pyrite-type SiN2, Cl dopant on a Si site (Cl_Si), 1/16 substitution | AM05 | total spin moment ms of the cell: 0.997 μ_B | maximum local spin moment: 0.271 μ_B
HgZnSeTe (Pmn21), (100) surface, 8.5 Å film | DFT (r2SCAN) | E_surf: 0.19 J m-2
tetragonal ScAg5 intermetallic (P4/mmm), Cd dopant on an Ag site (Cd_Ag) (next to 10 Ag), 1/20 substitution | DFT-PBEsol | D(E) averaged from about 0.4 eV below to about 0.4 eV above EF: 0.439 states/eV per atom
Ba3Mg2Cd2Au4 (Imm2) | SevenNet-0 (machine-learned potential) | transverse sound velocity vt of the polycrystalline aggregate: 1.221 km s⁻¹ | θD from elastic constants: 134.3 K
monoclinic Ag2Cu3NiSn2 intermetallic (Pm), neutral Cu on the Ag site (Cu_Ag) (next to 2 Ag, 6 Cu and 4 Sn), supercell size: 32 atoms | r2SCAN+rVV10 | D(E) averaged from about 0.4 eV below to about 0.4 eV above EF: 0.351 states/eV per atom
monoclinic Zn4SSe3 (Cm), (010) surface, 7.9-Å-thick slab | hybrid DFT (HSE06) | electron affinity: 3.39 eV
Au5Ga2Sn2 (P-1) | vdW-DF-cx (remark: doubtful: it includes the strain energy of another functional's geometry) | ΔHf: -0.18 eV per atom
monoclinic beryllium diphosphide (C2/c), (001) surface, 7.5-Å-thick slab | hybrid DFT (HSE06) | ionisation energy: 4.75 eV
B6C (R-3m), Ge substituting for B (next to 1 C), 1 in 48 | SCAN+rVV10 | D(E) averaged from about 0.4 eV below to about 0.4 eV above EF: 0.055 states/eV per atom
tetragonal manganese germanide (Mn3Ge) (I4/mmm), Fe dopant on a Mn site (Fe_Mn) (site 1 of 2), 1/24 substitution | PBEsol+DMFT | maximum long-time d-shell magnetic moment in the paramagnetic phase: 2.114 μ_B | maximum equal-time d-shell moment: 2.695 μ_B
β-AuTi3 (Pm-3n), W dopant on an Au site (W_Au), 25% W-doped | optPBE-vdW | D(E) averaged from about 0.4 eV below to about 0.4 eV above EF: 1.365 states/eV per atom
AlB2-type MgB2 (P6/mmm), C substituting for B, 1 in 48 | DFT-PBEsol | D(E) averaged from about 0.4 eV below to about 0.4 eV above EF: 0.218 states/eV per atom
tetragonal Mn2CoAl intermetallic (P4mm), (110) surface, 6.0-Å-thick slab | DFT-PBEsol (remark: doubtful) | D(E) averaged from about 0.2 eV below to about 0.2 eV above EF: 0.765 states/eV per atom | spin polarization near EF: 19.02 % | maximum local spin moment: 2.724 μ_B
tetragonal In4P2AsSb (P-4m2), neutral P on the Sb site (P_Sb), supercell size: 32 atoms | HISS | calculated widest DOS gap near the Fermi level EF: 0.760 eV | calculated ε(lowest unoccupied) − ε(highest occupied): 0.760 eV
Ca2Pd2Cu4P5 (I4/mmm), neutral Ca vacancy, 26-atom cell | hybrid DFT (HSE06) | D(E) averaged from about 0.4 eV below to about 0.4 eV above EF: 0.267 states/eV per atom
monoclinic Sc6As2Te3Se (C2/m), neutral missing Sc atom (V_Sc) (next to 2 As, 1 Se and 3 Te), supercell size: 36 atoms | hybrid DFT (HSE06) | D(E) averaged from about 0.4 eV below to about 0.4 eV above EF: 0.359 states/eV per atom